Computed values

| crystal | space group | system | method | workfunction [eV] |
|---|---|---|---|---|
| Pd2AsTe | P-6m2 | (11-20) surface, 6.0 Å film | r2SCAN+SOC | 4.89 |